DFT results

Calculations on YInSe2 [R-3m] (start: r²SCAN) with G₀W₀@r2SCAN yield a smallest direct quasiparticle gap from G0W0 on top of r2SCAN of 2.76 eV and a lowest direct bandgap relative to the fundamental bandgap (one-shot GW from r2SCAN) of 1.02 eV.